{"formula": "dissociation step *COH → *OH + *C on the (10-11) facet of Ru", "xc": "harmonic transition-state theory on rev-vdW-DF2", "remark": "this method missed its lab check on barriers", "log10 of the forward rate constant in s⁻¹ (200 °C)": 2.2, "log10 of the forward rate constant in s⁻¹ (300 °C)": 4.0, "log10 of the forward rate constant in s⁻¹ (400 °C)": 5.3, "log10 of the backward rate constant in s⁻¹ (300 °C, per site at unit coverages)": -2.5}
{"formula": "MoHOF3* → MoOF3* + H* on Mo(110)", "xc": "harmonic transition-state theory on RPBE//rev-vdW-DF2", "log10 of the forward rate constant in s⁻¹ (200 °C)": 10.6, "log10 of the forward rate constant in s⁻¹ (300 °C)": 11.1, "log10 of the forward rate constant in s⁻¹ (400 °C)": 11.5, "log10 of the backward rate constant in s⁻¹ (300 °C, per site at unit coverages)": 2.9}
{"formula": "decomposition of adsorbed CHCHCHC to adsorbed CHCHC and adsorbed CH on the Ir(111) surface", "xc": "harmonic transition-state theory on optB88-vdW//rev-vdW-DF2", "remark": "the same calculation in rev-vdW-DF2 missed its lab check on barriers", "log10 of the forward rate constant in s⁻¹ (200 °C)": 3.8, "log10 of the forward rate constant in s⁻¹ (300 °C)": 5.5, "log10 of the forward rate constant in s⁻¹ (400 °C)": 6.7, "log10 of the backward rate constant in s⁻¹ (300 °C, per site at unit coverages)": 3.2}
{"formula": "the reaction Al(acac)(CH3)2* → Al(acac)(CH3)* + CH3* on Rh(111)", "case": "acac: acetylacetonate", "xc": "harmonic transition-state theory on RPBE//rev-vdW-DF2", "remark": "a bond is so stretched that an adsorbate may be little more than its pieces; the reactant is unbound in this method, so this means little", "log10 of the forward rate constant in s⁻¹ (200 °C)": 12.6, "log10 of the forward rate constant in s⁻¹ (300 °C)": 12.6, "log10 of the forward rate constant in s⁻¹ (400 °C)": 12.7}
{"formula": "the reaction Ti(CH3CH(CH3)O)3* → Ti(CH3CH(CH3)O)2* + CH3CH(CH3)O* on Si-terminated C54-TiSi2(111)", "xc": "harmonic transition-state theory on rev-vdW-DF2", "remark": "this method missed its lab check on barriers; no saddle was found on the path", "log10 of the forward rate constant in s⁻¹ (200 °C)": 2.4, "log10 of the forward rate constant in s⁻¹ (300 °C)": 4.1, "log10 of the forward rate constant in s⁻¹ (400 °C)": 5.4, "log10 of the backward rate constant in s⁻¹ (300 °C, per site at unit coverages)": 8.7}